Computed values

Within DFT (PBEsol), a neutral H interstitial in Zr4C3O (Cmmm) (32-atom cell, from the pure elements) is found to have a formation enthalpy of 1.05 eV.
A neutral vacant Sc site (site 1 of 2) in Sc4TiN5 (I4/mmm) (50-atom supercell, elemental reference states) was studied in DFT (PBEsol), where its formation enthalpy equals 6.93 eV.
LaPdCd (P31m) was studied in HSE06 hybrid DFT, where its DOS within ~0.4 eV of EF equals 0.593 states/eV per atom.
Within DFT (PBEsol), substitutional Mg on the Ag site (10-fold site) in SrAuAg2 (R3m) (1 out of 16) is found to have a DOS within ~0.4 eV of EF of 0.352 states/eV per atom.
The (001) face of Sc3MnC3 (Cmcm) (9.3 Å thick film) was studied in DFT (PBEsol), where its work function Φ equals 3.66 eV.
Within r2SCAN meta-GGA, substitutional Sr on the Lu site in M'-type lutetium tantalate (1 out of 4) is found to have a lattice constant a of 5.095 Å, a b-axis length of 5.521 Å, a unit-cell edge length c of 5.317 Å, an average nearest-neighbor distance at the 8-coordinate dopant site of 2.511 Å and a volume change per atom of 4.271 %.
The (10-10) face of Nb2PdAl3 (P63/mmc) (9.0 Å thick film) was studied in r2SCAN meta-GGA, where its work function Φ equals 4.07 eV.
Within HSE06+D3, HfTiS2Se2 (C2/m) is found to have a lattice constant a of 13.66 Å, a b-axis length of 3.576 Å, a unit-cell edge length c of 6.184 Å, a calculated density of 5.527 g/cm3, a mean distance to the closest neighbouring atom of 2.486 Å and an interaxial angle β in the conventional cell of 116.9 °.
Within rev-vdW-DF2, substitutional Cd on the Si site in orthorhombic platinum silicide (1 out of 16) (remark: doubtful: it includes the strain energy of another functional's geometry) is found to have a ΔE_sub of 0.42 eV.
A neutral Sr interstitial in NaSrCuF6 (P312) (27-atom supercell, elemental reference states) was studied in DFT (PBEsol), where its formation enthalpy equals -7.80 eV.
The (110) surface of ZrMnRh2 (Fm-3m) (8.9 Å film) was studied in DFT (PBEsol), where its surface energy γ equals 1.98 J m⁻².
Within HSE06 hybrid DFT, substitutional Be on the Al site in Pt3Al (Pm-3m) (1 out of 8) is found to have a DOS within ~0.4 eV of EF of 0.510 states/eV per atom.
A neutral vacant Sr site in SrRu2IrGa4 (R-3m) (32-atom supercell, elemental reference states) was studied in r²SCAN+SOC (remark: doubtful: it includes the strain energy of another functional's geometry), where its formation enthalpy equals 3.49 eV.
The (101) face of ordered NiGa0.8Al0.2 (P4/mmm) (8.5 Å thick film) was studied in HSE12s (remark: doubtful: it includes the strain energy of another functional's geometry), where its surface energy γ equals 2.06 J m⁻².
Within DFT (PBEsol), Ta9MoNb2C6 (Cm) (close pair) (remark: doubtful: the reference from which the result counts may be unsound) is found to have a pair interaction energy E_int (negative values indicate attraction) of 0.081 eV.
Within DFT (PBEsol), the (11-20) face of CsSrBiBr6 (P312) (11.5 Å thick film) is found to have an ionization energy of 6.47 eV.
Within MACE-MPA-0 (machine-learned potential), Ca2PtAu (P4/mmm) is found to have a bulk modulus of 56 GPa.
Within PBEsol+DMFT, substitutional vanadium on the Pb site in rock-salt lead telluride (1 out of 16) is found to have a max. long-lived d moment (PM state) of 3.157 μ_B and a largest instantaneous d-electron local moment of 3.285 μ_B.
A neutral vacant Sb site (site 1 of 3) in Y6AsSb5 (C2/m) (cell size N_atoms = 36) was studied in HSE06 hybrid DFT, where its DOS within ~0.4 eV of EF equals 0.174 states/eV per atom.
Within HSE06 hybrid DFT, the (010) face of BeZnTe2 (Pmc21) (21.4 Å thick film) is found to have a mean distance to the closest neighbouring atom of 2.495 Å, a z_max − z_min of the slab's atomic positions of 19.43 Å and a separation of the closest pair of atoms of 2.438 Å.
Within r²SCAN+D3(BJ), a sheet of InGaSe2 (Pmm2) (1 layer) is found to have a calculated Eg of 2.10 eV.
Within HSE06 hybrid DFT, the (100) face of Ni3Fe (P4/nmm) (7.3 Å thick film) is found to have a net spin moment of 1.41 Bohr magnetons per atom.
Within HSE12s, the (100) face of SrMgSi (Pnma) (3.9 Å thick film) is found to have a calculated Eg of 0.00 eV.
Within BLYP, substitutional Ni on the Pd site in BaPd2Al9 (P6/mmm) (1 out of 4) is found to have a DOS within ~0.4 eV of EF of 0.350 states/eV per atom.
Ca substituting for Rb in CsRbOsO4 (I-4) (1 in 4) was studied in r2SCAN meta-GGA, where its net μ_spin per cell equals 1 μ_B and its maximum atom-resolved spin moment equals 0.116 μ_B.
The (100) face of NbSiSb (P4/nmm) (3.6 Å thick film) was studied in DFT (PBEsol), where its surface energy γ equals 1.81 J m⁻².
The (11-20) surface of CdHg3Te4 (R3m) (9.2 Å film) was studied in HSE06 hybrid DFT (remark: doubtful: the cells may differ in a second way, such as a distortion that only some of them made, so their differences needn't come from the stated change), where its calculated Eg equals 1.49 eV.
Within PET-OMat-S+D3(BJ) (machine-learned potential), a neutral vacant S site (site 2 of 4) in TiPt3S8 (P-3m1) (48-atom supercell, elemental reference states) is found to have a formation enthalpy of 2.25 eV.
ordered Hg0.5Zn0.5S (Cm) was studied in HSE06 hybrid DFT, where its calculated Eg equals 1.52 eV.
KNaLiLaI6 (R3) was studied in B1WC, where its calculated Eg equals 4.59 eV.
Substitutional In on the Mg site in CaMg2Pt (Pnma) (1 out of 16) was studied in DFT (PBEsol), where its DOS within ~0.4 eV of EF equals 0.470 states/eV per atom.
ErCuGe (P63mc) was studied in r2SCAN meta-GGA, where its DOS within ~0.2 eV of EF equals 1.866 states/eV per atom, its electron spin polarization in an energy window around EF equals -92.72 % and its maximum atom-resolved spin moment equals 2.823 μ_B.